[LDA on r²SCAN+rVV10 geometries] wurtzite ZnO with Ce replacing Zn at the 180° domain wall on (21-30), IDB* inversion domain boundary, kinks every 2½ unit cells, wall step by motion of these kinks, defect charge +2, 1 defect per 89 Å² of wall (remark: not checked against measurements): intrinsic domain-wall motion barrier (no defect) for the same wall area = 0.524 eV